Compound	Functional	Remark	Result
glassy Si-Al-B-O-N (cation ratio Si:Al:B = 75:19:6, N/(N+O) = 0.65)	r²SCAN with HSE06's shift	a learned potential made the glass	calculated optical band gap (Tauc) 4.87 eV; refractive index n at λ = 633 nm 1.900
glassy Ge0.52Zr0.3Al0.18Ox	r²SCAN with HSE06's shift	a learned potential made the glass	calculated optical band gap (Tauc) 5.09 eV; refractive index n at λ = 633 nm 1.866
glassy Si0.7B0.24Sr0.06Ox	r²SCAN with HSE06's shift	a learned potential made the glass	calculated optical band gap (Tauc) 7.38 eV; refractive index n at λ = 633 nm 1.464
amorphous Ge16Se73Te11	r²SCAN with HSE06's shift	a learned potential made the glass; this method failed a lab check: Tauc gap, between like materials	calculated optical band gap (Tauc) 1.41 eV
glassy Si0.37B0.32Zn0.31Ox	r²SCAN with HSE06's shift	a learned potential made the glass	calculated optical band gap (Tauc) 5.19 eV; refractive index n at λ = 633 nm 1.572
glassy Ge–Te (21 at.% Ge and 79 at.% Te)	r²SCAN with HSE06's shift	a learned potential made the glass; this method failed a lab check: Tauc gap, between like materials	calculated optical band gap (Tauc) 0.596 eV
glassy Ge–Te–Se (33 at.% Ge, 30 at.% Te and 37 at.% Se)	r²SCAN with HSE06's shift	a learned potential made the glass; this method failed a lab check: Tauc gap, between like materials	calculated optical band gap (Tauc) 0.986 eV
glassy Si0.69B0.31Ox	r²SCAN with HSE06's shift	a learned potential made the glass	calculated optical band gap (Tauc) 8.43 eV; refractive index n at λ = 633 nm 1.465
amorphous Ge45Sb8Se28Te19	r²SCAN with HSE06's shift	a learned potential made the glass; this method failed a lab check: Tauc gap, between like materials	calculated optical band gap (Tauc) 0.570 eV
glassy As–Se (7 at.% As and 93 at.% Se)	r²SCAN with HSE06's shift	a learned potential made the glass; this method failed a lab check: Tauc gap, between like materials	calculated optical band gap (Tauc) 1.53 eV
glassy tin indium gallium oxide (Sn0.5In0.36Ga0.14O1.75)	r²SCAN with HSE06's shift	a learned potential made the glass	calculated optical band gap (Tauc) 2.22 eV; refractive index n at λ = 633 nm 2.085
amorphous Al60Si40 oxynitride with 31% N	r²SCAN with HSE06's shift	a learned potential made the glass	calculated optical band gap (Tauc) 5.31 eV; refractive index n at λ = 633 nm 1.770
glassy Ge–Si–Sb–Te (10 at.% Ge, 18 at.% Si, 30 at.% Sb and 42 at.% Te)	r²SCAN with HSE06's shift	a learned potential made the glass; this method failed a lab check: Tauc gap, between like materials	calculated optical band gap (Tauc) 0.598 eV
glassy Si0.45Al0.42Hf0.13Ox	r²SCAN with HSE06's shift	a learned potential made the glass	calculated optical band gap (Tauc) 6.33 eV; refractive index n at λ = 633 nm 1.628
glassy Y0.55Zr0.18Nb0.15Ti0.12Ox	r²SCAN with HSE06's shift	a learned potential made the glass	calculated optical band gap (Tauc) 4.56 eV; refractive index n at λ = 633 nm 2.114
glassy As–Sb–Te (20 at.% As, 34 at.% Sb and 46 at.% Te)	r²SCAN with HSE06's shift	a learned potential made the glass; this method failed a lab check: Tauc gap, between like materials	calculated optical band gap (Tauc) 0.648 eV
amorphous Ge15Sb14Te71	r²SCAN with HSE06's shift	a learned potential made the glass; this method failed a lab check: Tauc gap, between like materials	calculated optical band gap (Tauc) 0.573 eV
glassy Hf0.36Sc0.36Al0.28Ox	r²SCAN with HSE06's shift	a learned potential made the glass	calculated optical band gap (Tauc) 5.66 eV; refractive index n at λ = 633 nm 1.989
glassy Nb0.53Al0.47Ox	r²SCAN with HSE06's shift	a learned potential made the glass	calculated optical band gap (Tauc) 4.35 eV; refractive index n at λ = 633 nm 1.979
glassy Hf0.73Ti0.19Sc0.08Ox	r²SCAN with HSE06's shift	a learned potential made the glass	calculated optical band gap (Tauc) 4.39 eV; refractive index n at λ = 633 nm 2.153
amorphous Hf80Zr20 oxynitride with 50% N	r²SCAN with HSE06's shift	a learned potential made the glass	calculated optical band gap (Tauc) 3.08 eV; refractive index n at λ = 633 nm 2.524
glassy ZrScOx (Zr:Sc = 94:6)	r²SCAN with HSE06's shift	a learned potential made the glass	calculated optical band gap (Tauc) 5.06 eV; refractive index n at λ = 633 nm 2.193
amorphous Hf50Y50 oxynitride with 46% N	r²SCAN with HSE06's shift	a learned potential made the glass	calculated optical band gap (Tauc) 3.19 eV; refractive index n at λ = 633 nm 2.354
glassy Ge0.44Nb0.32Si0.24Ox	r²SCAN with HSE06's shift	a learned potential made the glass	calculated optical band gap (Tauc) 4.63 eV; refractive index n at λ = 633 nm 1.732
glassy Al0.38Ti0.37Hf0.19Zr0.06Ox	r²SCAN with HSE06's shift	a learned potential made the glass	calculated optical band gap (Tauc) 4.31 eV; refractive index n at λ = 633 nm 2.071
amorphous Zr93La7 oxynitride with 40% N	r²SCAN with HSE06's shift	a learned potential made the glass	calculated optical band gap (Tauc) 3.20 eV; refractive index n at λ = 633 nm 2.491
amorphous Si78Ca22 oxynitride with 54% N	r²SCAN with HSE06's shift	a learned potential made the glass	calculated optical band gap (Tauc) 5.05 eV; refractive index n at λ = 633 nm 1.824
amorphous La50Si39Mg11 oxynitride with 22% N	r²SCAN with HSE06's shift	a learned potential made the glass	calculated optical band gap (Tauc) 4.33 eV; refractive index n at λ = 633 nm 1.973
amorphous Nb51Ta49 oxide	r²SCAN with HSE06's shift	a learned potential made the glass	calculated optical band gap (Tauc) 4.23 eV; refractive index n at λ = 633 nm 2.153
amorphous Hf46Zr34Mg12Sr8 oxynitride with 6% N	r²SCAN with HSE06's shift	a learned potential made the glass	calculated optical band gap (Tauc) 4.49 eV; refractive index n at λ = 633 nm 2.100
amorphous As29Si16Sb12Te43	r²SCAN with HSE06's shift	a learned potential made the glass; this method failed a lab check: Tauc gap, between like materials	calculated optical band gap (Tauc) 0.884 eV
glassy Si-Al-O-N (cation ratio Si:Al = 92:8, N/(N+O) = 0.46)	r²SCAN with HSE06's shift	a learned potential made the glass	calculated optical band gap (Tauc) 5.34 eV; refractive index n at λ = 633 nm 1.758